According to r2SCAN meta-GGA, Ag2CdGeTe4 [I-42m] (-4.5% uniaxial strain along [100], other dimensions held) has a mean distance to the nearest neighbour of 2.656 Å, a shortest distance from Te to its first shell of neighbours of 2.597 Å and a longest distance from Te to its first shell of neighbours of 2.827 Å.

According to PBEsol+DMFT, Hg1 V8 [I4/mmm] has a largest lasting moment of a d shell in the paramagnet of 0.292 μB, a largest instantaneous moment of a d shell of 1.941 μB and a mass enhancement of the quasiparticles of 1.327.

According to HSE06 hybrid DFT, Mo1 Nb2 Re1 Se8 [P3m1] (-3% (0001) biaxial strain, out-of-plane dimension fixed) has a calculated band gap of 0.00 eV.

According to DFT (PBEsol), Ba2 Co1 O6 Os1 [Fm-3m] has a volume of 12.7 Å³ per atom.

At the MEAM (force field) level, A15 V3Pd (uniaxial [111] strain of +1.5%, laterally clamped) shows an energy relative to the unstrained cell of 2.834 meV/atom and a uniaxial stress, positive in tension of 4.179 GPa.

At the PET-OMat-S (machine-learned potential) level, Co2 Pt7 [P-31m] shows an elastic constant C44 of 64.71 GPa, a Poisson's ratio (Hill average) of 0.344, a longitudinal speed of sound in a polycrystal of 4.154 km/s, a transverse speed of sound in a polycrystal of 2.024 km/s and an elastic Debye temperature of 275.9 K.

At the MACE-MPA-0 (machine-learned potential) level, O2 Se1 Y4 [R-3m] shows a shear modulus (Hill average) of 50.54 GPa, a Young's modulus (Hill average) of 127.1 GPa, an elastic constant C11 of 159.4 GPa, an elastic constant C12 of 61.71 GPa, an elastic constant C13 of 46.75 GPa and an elastic constant C33 of 158.8 GPa.

According to rev-vdW-DF2, CdI2-type silicon disulfide (+4.5% [0001]/[11-20] shear strain) (remark: doubtful) has an electron effective mass of 0.38 electron masses.

At the PET-OMat-S (machine-learned potential) level, Ge2 Ni3 Ta1 [P6_3/mmc] (remark: without LO-TO splitting) shows a highest zone-center phonon of 261 cm⁻¹.

At the DFT (PBEsol) level, CoNiAl3 [Imm2] (-1% biaxial strain in the (100) plane) shows a volume of 12.8 Å³ per atom.

At the r2SCAN meta-GGA level, aluminum selenide (Al2Se3) [I4_1md] shows an electron effective mass of 0.35 electron masses.

At the OFR2 level, Mn2 Pd5 Sb1 [I4/mmm] (remark: not the ground state) shows a magnetic moment of 1.09 μB per atom.

According to DFT (PBEsol), In4 Sb1 Se3 [I4/mmm] has a volume of 25.1 Å³ per atom.

At the DFT-LDA level, ZrTiN2 [C2/m] (remark: doubtful: it includes the strain energy of another functional's geometry) shows an energy relative to the C2 order of -14.13 meV/atom.

According to MS2, SbGaO2Se [P4mm] (+1.5% biaxial strain in the (001) plane) (remark: doubtful: the pseudopotential, basis or grid may have caused an error) has a calculated band gap of 0.40 eV.

According to DFT (PBEsol), As2 In2 S1 Se1 Zn2 [Pm] (+2.25% [100]/[010] shear strain) has an energy relative to the unstrained cell of 0.589 meV/atom and a shear stress of 0.350 GPa.